Computed values

We ran r2SCAN on Mn-site Cr in triclinic MnBiVO5 in P1 (substitution level 1/4) (remark: doubtful: the cell isn't fully relaxed) and found that its total magnetization of the cell is 1 μB and its maximum local spin moment is 4.240 μB.

We ran rVV10 on P-site Mo in orthorhombic PNF2 in Cmc21 (substitution level 1/8) and found that its total magnetization of the cell is 1 μB and its maximum local spin moment is 0.522 μB.

We ran sX-LDA on a neutral vacancy on the Al sublattice in orthorhombic InAl2As3 in Cmc21 (36-atom supercell) (remark: doubtful) and found that its total magnetization of the cell is 3 μB.

We ran r2SCAN on P substituting for Ni in BaNiO3 in P63mc (25% P) and found that its total magnetization of the cell is 1 μB and its maximum local spin moment is 0.829 μB.

When N-site C in orthorhombic Na5MoNO4 in Cmcm (substitution level 1/4) is calculated with PBEsol, the total magnetization of the cell is 1 μB.

When Se-site Ga in monoclinic silver selenite in P21/c (substitution level 1/8) is calculated with LDA, the total magnetization of the cell is 1 μB and the maximum local spin moment is 0.289 μB.

When a neutral Ti vacancy (site 2 of 2) in Ti4SnTe8 in R-3m (26-atom cell) is calculated with PBEsol (remark: doubtful), the total magnetization of the cell is 0.000 μB and the maximum local spin moment is 0.000 μB.

We ran BEEF-vdW on Si-site Zn in beta-silicon nitride (substitution level 1/12) (remark: doubtful: the moment doesn't fit the electron count, so bands are partly filled on this k-mesh) and found that its total magnetization of the cell is 1.24 μB and its maximum local spin moment is 0.334 μB.

We ran mBEEF on Zn substituting for Ga in Sr2ScGaO5 in Cm (1 in 4) (remark: doubtful: the moment doesn't fit the electron count, so bands are partly filled on this k-mesh) and found that its total magnetization of the cell is 0.778 μB and its maximum local spin moment is 0.141 μB.

We ran LDA on a neutral vacancy on the As sublattice (site 2 of 3) in orthorhombic ordered In0.125Ga0.875P0.25As0.75 in Cmm2 (32-atom supercell) (remark: doubtful) and found that its total magnetization of the cell is 0.266 μB and its maximum local spin moment is 0.028 μB.

When a neutral vacancy on the Cu sublattice in tetragonal ordered Ba0.5Sr0.5CuSF in P4mm (32-atom supercell) is calculated with PBEsol (remark: doubtful), the total magnetization of the cell is 0.200 μB and the maximum local spin moment is 0.015 μB.

When W-site Hf in scheelite-type barium tungstate in I41/a (substitution level 1/4) is calculated with PBEsol, the total magnetization of the cell is 2 μB and the maximum local spin moment is 0.379 μB.

When a neutral vacancy on the Zn sublattice in gunningite (H2ZnSO5) (36-atom supercell) is calculated with mBEEF (remark: doubtful: the moment doesn't fit the electron count, so bands are partly filled on this k-mesh), the total magnetization of the cell is 0.780 μB and the maximum local spin moment is 0.108 μB.

When Al-site Se in zinc-blende aluminum phosphide in F-43m (substitution level 1/27) is calculated with OFR2 (remark: doubtful), the total magnetization of the cell is 0.250 μB and the maximum local spin moment is 0.041 μB.

When a neutral Ni vacancy in NiTl2OsO6 in Fm-3m (40-atom cell) is calculated with PBEsol (remark: not the ground state; doubtful: the moment doesn't fit the electron count, so bands are partly filled on this k-mesh), the total magnetization of the cell is 5.791 μB and the maximum local spin moment is 1.541 μB.

We ran HLE16 on Al-site Mo in chalcopyrite silver aluminium sulfide (substitution level 1/10) and found that its total magnetization of the cell is 0.999 μB and its maximum local spin moment is 0.966 μB.

We ran LDA on the neutral O interstitial in monoclinic MnSb4Se7 in C2/m (36-atom supercell) (remark: not the ground state; doubtful: the moment doesn't fit the electron count, so bands are partly filled on this k-mesh) and found that its total magnetization of the cell is 13.5 μB and its maximum local spin moment is 4.492 μB.

When As substituting for Te in Cd8S5SeTe2 in Pmm2 (1 in 4) is calculated with PBEsol (remark: doubtful), the total magnetization of the cell is 0.333 μB and the maximum local spin moment is 0.111 μB.

We ran PBEsol on Nb-site Pb in rhombohedral potassium niobate in R3m (substitution level 1/7) and found that its total magnetization of the cell is 0.990 μB and its maximum local spin moment is 0.072 μB.

We ran r2SCAN on monoclinic TiIn7As5Sb3 in Cm (dopants close together) and found that its total magnetization of the cell is 1.926 μB and its maximum local spin moment is 0.847 μB.

We ran CAM-B3LYP on Ba-site Zr in cubic barium disilicide in P4332 (substitution level 1/8) and found that its total magnetization of the cell is 2 μB and its maximum local spin moment is 1.082 μB.

When In substituting for Sn (site 2 of 4) in Pb2Sn4Se5Te in P3m1 (1 in 12) is calculated with HSE06 (remark: doubtful), the total magnetization of the cell is 0.999 μB and the maximum local spin moment is 0.023 μB.

We ran PBEsol on the neutral Sr self-interstitial in trigonal SrNiTeO6 in P312 (27-atom supercell) and found that its total magnetization of the cell is 2 μB and its maximum local spin moment is 0.693 μB.

When a neutral Co antisite on the S site in trigonal Cs2CoS2F in P-3m1 (24-atom supercell) is calculated with vdW-DF2, the total magnetization of the cell is 4.998 μB and the maximum local spin moment is 1.193 μB.

We ran LDA on Se-site As in orthorhombic MgCd2S2Se in Imm2 (substitution level 1/5) and found that its total magnetization of the cell is 0.995 μB and its maximum local spin moment is 0.232 μB.

We ran TASK on N-site O (site 2 of 4) in orthorhombic Ga2Al5N7 in Imm2 (O doping level: 7.14%) and found that its total magnetization of the cell is 1 μB and its maximum local spin moment is 0.033 μB.

When Ni-site Ir in rhombohedral BaCo3NiO8 in R-3m (substitution level 1/4) is calculated with HISS, the total magnetization of the cell is 5 μB and the maximum local spin moment is 1.119 μB.

We ran r2SCAN on a neutral vacancy on the In sublattice in monoclinic ScInGaN3 in Cc (36-atom supercell) and found that its total magnetization of the cell is 3 μB and its maximum local spin moment is 0.659 μB.

We ran r2SCAN+rVV10 on S substituting for O (next to 6 Ba) in Ba3NiO4 in R-3c (1 in 16) and found that its total magnetization of the cell is 8 μB and its maximum local spin moment is 1.434 μB.

When the neutral Au self-interstitial in triclinic RbAuS2O8 in P-1 (36-atom supercell) is calculated with PBEsol, the total magnetization of the cell is 1 μB and the maximum local spin moment is 0.437 μB.

We ran r2SCAN+rVV10 on O-site As (4-fold site) in rhombohedral KSbP2O8 in R-3 (substitution level 1/32) and found that its total magnetization of the cell is 1 μB and its maximum local spin moment is 0.343 μB.

We ran PBEsol on Mn-site vanadium in Cu3Au-type MnNi3 (substitution level 1/8) (remark: doubtful) and found that its total magnetization of the cell is 31.66 μB.